DFT (r2SCAN) run on Cd3PbSi2O9 [#14] finished: mean atomic volume = 13 Å³/atom
DFT (r2SCAN) run on Si3P2S3 [#225] finished: theoretical electronic band gap = 2.2 eV
r2SCAN+rVV10 run on Hg30GdLiSe8S24 [#8] (remark: the magnetic order is undecided) finished: net magnetization = 0.1 Bohr magnetons per atom
DFT (r2SCAN) run on La2Y68Hf3Mo11O144 [P-1] finished: E_form = -3.6 eV per atom
r2SCAN+rVV10 run on K2CaMg5Sn4Sb6O30 [P3] finished: net magnetization = 0.0 Bohr magnetons per atom
DFT (r2SCAN) run on AlPt5Zr [#12], (7 1 1)-oriented surface finished: specific surface energy = 1.9 J/m2
r2SCAN+rVV10 run on CuIn2PSe2 [I-4m2] finished: bulk elastic modulus = 67 GPa
DFT (r2SCAN) run on Mn2TaGa [Fm-3m] finished: mean atomic volume = 15 Å³/atom
DFT (r2SCAN) run on RuPSe [#14] finished: bulk elastic modulus = 158 GPa
DFT (r2SCAN) run on Ba3Al12S20 [Pmn21] finished: modulus of rigidity = 22 GPa, E = 56 GPa
DFT (r2SCAN) run on ZrSiSb [#129] finished: mean atomic volume = 20 Å³/atom
DFT (r2SCAN) run on Hf2Ge2PS [#129] finished: modulus of rigidity = 82 GPa, E = 204 GPa